Within GGA-PBEsol, Ti2CrIr2NiIn2 in P-4m2 is found to have a net magnetic moment μ of 0.1 Bohr magnetons per atom.

SnY4S7 in P-3m1 (at 0.5 GPa) was studied in B3PW91, where its calculated smallest valence-to-conduction band gap at the same k-point equals 2.551 eV.

Experimentally, Nb2O5 (orthorhombic, Pbam) has a band gap of 3.5 eV. Within WC, B-Nb2O5 in C2/c is found to have a calculated smallest valence-to-conduction band gap at the same k-point of 2.585 eV.

Within TASK, Na3VTe4 in P-43m is found to have a calculated E_gap of 1.6 eV.

Within GGA-PBEsol, A15 V3Pd (remark: doubtful) is found to have a mean density of states in a window of roughly ±0.2 eV centred on EF of 1.637 states/eV per atom.

delafossite AgScO2 in R-3m was studied in GGA-PBEsol, where its ΔEf equals -2.3 eV atom⁻¹.

Within r²SCAN, KSmO2 in R-3m (+1.5% uniaxial strain along [11-20]) is found to have a net magnetic moment μ of 1.2 Bohr magnetons per atom.

LaNi2O4 in I41/a was studied in r²SCAN, where its volume equals 12 Å3/atom.

Measurements on CrB2 (P6/mmm) find a formation enthalpy of -30 kcal/mol, or -0.434 eV/atom (298 K). Within PET-OMat-S (machine-learned potential), CrB2 in R-3m is found to have a ΔEf of -0.4 eV atom⁻¹.

CVMo in P3m1 was studied in GGA-PBEsol, where its mean density of states in a window of roughly ±0.2 eV centred on EF equals 0.543 states/eV per atom.

Within r²SCAN, TaPt2Pd in Pmmn is found to have a cell length a of 4.577 Å, a b of 5.560 Å, a cell length c of 4.869 Å, a calculated density of 18.16 g/cm3 and an average nearest-neighbor distance ⟨dNN⟩ of 2.768 Å.

Within HSEsol, CrMnAs2 in Pmn21 (remark: doubtful: it relaxed to a cell whose proportions differ from the given one's by over 8%) is found to have a mean density of states in a window of roughly ±0.2 eV centred on EF of 0.242 states/eV per atom, a spin polarization near the Fermi level of 72.79 % and a maximum local spin moment of 4.080 μB.

Li5CuO2Te in P4/mmm was studied in MACE-MPA-0 (machine-learned potential), where its B0 equals 52 GPa.

Within LDA, Cu2ZnSi2 in C2/m (+1% biaxial strain in the (001) plane) is found to have a mean density of states in a window of roughly ±0.2 eV centred on EF of 0.305 states/eV per atom.

Within SevenNet-0 (machine-learned potential), Cu2SiSe4 in I-42m (+1.6% biaxial strain in the (110) plane) is found to have an elastic strain energy of 2.062 meV per atom and a mean biaxial stress (tension positive) of 0.878 GPa.

Within HSE06, 27H-SiC in P3m1 (+1% biaxial strain in the (0001) plane, other dimensions held) (remark: doubtful: two programs disagree under PBEsol) is found to have an elastic strain energy of 4.034 meV per atom.

Mg3ZnV2O8 in R-3m (+2.4% uniaxial strain along [0001]) was studied in LAK, where its maximum local spin moment equals 1.043 μB.

Sc2In2P3F3 in C2 (+1.5% uniaxial strain along [010]) was studied in evGW0@r2SCAN, where its calculated smallest valence-to-conduction band gap at the same k-point equals 1.710 eV.

Within vdW-DF-cx, NbPt2SSe5 in P3m1 (remark: doubtful: it includes the strain energy of another functional's geometry) is found to have a ΔEf of -0.5 eV atom⁻¹.

Within PET-OMat-S (machine-learned potential), Mo2Rh3Co3 in Amm2 is found to have a lowest optical phonon frequency at Γ (imaginary shown as negative) of 117.0 cm^-1.

PbHSeBr in P63mc was studied in revTPSS, where its calculated E_gap equals 2.6 eV.

Within GGA-PBEsol, Mn2N in Pnnm (+1% biaxial strain in the (001) plane) is found to have a net magnetic moment μ of 1.2 Bohr magnetons per atom.

Within PET-OMat-S (machine-learned potential), MnFe3Co2Pd4 in Pmm2 is found to have a Hill shear modulus of 102.6 GPa, a modulus of elasticity (Hill average) of 252.2 GPa, a Voigt-Reuss-Hill Poisson ratio ν_VRH of 0.229, a speed of sound (longitudinal, polycrystalline) of 5.389 km/s, a vt (polycrystal) of 3.194 km/s and a θD from the mean sound velocity of 452.1 K.

Tl2MgFCl3 in Immm was studied in r2SCAN+rVV10, where its hole conductivity effective mass (directional harmonic mean) equals 0.659 mₑ.